Computed values

1. In-Ga-Zn oxide (amorphous, 5:1:6 metal atomic ratio), O atom (bonded to 1 In and 3 Zn; 3.94 Å from the defect) at interstitial H (charge -1; as H on metal; nearest metals Zn at 1.6 Å, In at 2.0 Å, Zn at 2.4 Å, Zn at 2.6 Å and Zn at 3.2 Å): r2SCAN meta-GGA (remark: not checked against measurements; a learned potential made the glass; usually not the lowest form at this charge; includes a lasting rearrangement of the glass; without the cell's charged background, about 0.2 eV higher per unit of positive charge; with the core hole its sign may differ) O 1s binding energy shift in the initial-state approximation, relative to the O mean in the pristine film -0.28 eV, initial-state O 1s core-level shift (CLS) from the same atom's binding energy in the pristine structure -0.03 eV